DFT results

| crystal | case | functional | remark | result |
|---|---|---|---|---|
| Mo(110) (clean surface) | surface Mo atom (bonded to 10 Mo, and to Si of the adsorbate; 0.1 Å above the adsorbate-free surface's top heavy atom) beside reacted SiI4 (split into Si (on Mo) and 4 × I (on Mo)), adsorbed at a surface density of 0.89 × 10¹⁴ per cm² | RPBE ΔSCF on r²SCAN+rVV10 geometries | its lab check passed, but had no case like this; other products may be lower | Mo 3d5/2 binding energy (referenced to the Fermi level, calibrated to one measured line) 227.77 eV; XPS chemical shift of Mo 3d5/2 from the substrate component -0.12 eV |
| bare In0.5Ga0.5As(110) | Mo atom (bonded to 2 O and 2 Cl, and to As of the surface) of intact adsorbed MoO2Cl2, coverage 0.69 per nm² | PBEsol ΔSCF on r²SCAN+rVV10 geometries | its lab check passed, but had no case like this; the alloy is an ordered stand-in; its calibration, in a metal, may not carry over; less sure, as electrons probably drifted into a level that the hole pulls down; functionals disagree widely; less sure for a transition metal in a compound | Mo 3d5/2 binding energy (referenced to the vacuum level of the adsorbate-free surface, calibrated to one measured line) 235.53 eV |
| 0.25 ML O(fcc)/Ir(111)-(2×2) | Mo atom (bonded to O and 4 Cl, and to O of the surface) of intact adsorbed MoOCl4, adsorbed at a surface density of 0.98 × 10¹⁴ per cm² | PBEsol ΔSCF on r²SCAN+rVV10 geometries | its lab check passed, but had no case like this; its calibration, in a metal, may not carry over; at best metastable, as a reacted form is lower; less sure for a transition metal in a compound | Mo 3d5/2 binding energy (referenced to the Fermi level, calibrated to one measured line) 229.64 eV |
| fluorinated m-HfO$_{2}$(001) with 7.6 bridging F/nm² | Mo atom (bonded to 6 F, and to O of the surface) of intact adsorbed MoF6, adsorbed at a surface density of 0.95 × 10¹⁴ per cm² | PBEsol ΔSCF on r²SCAN+rVV10 geometries | its lab check passed, but had no case like this; one of several forms of this termination; the surface is metastable, as it has a lower form; partly dissociated, with a bond stretched by over 18%; its calibration, in a metal, may not carry over; at best metastable, as a reacted form is lower; less sure, as electrons probably drifted into a level that the hole pulls down; functionals disagree widely; less sure for a transition metal in a compound | Mo 3d5/2 binding energy (referenced to the vacuum level of the adsorbate-free surface, calibrated to one measured line) 240.43 eV |
| bare anatase TiO2(101) | Mo atom (bonded to O and 4 Cl, and to O of the surface) of intact adsorbed MoOCl4, coverage 0.86 per nm² | HSE06 ΔSCF on r²SCAN+rVV10 geometries | its lab check passed, but had no case like this; partly dissociated, with a bond stretched by over 18%; its calibration, in a metal, may not carry over; at best metastable, as a reacted form is lower; less sure, as electrons probably drifted into a level that the hole pulls down; functionals disagree widely; less sure for a transition metal in a compound | Mo 3d5/2 binding energy (referenced to the vacuum level of the adsorbate-free surface, calibrated to one measured line) 239.22 eV |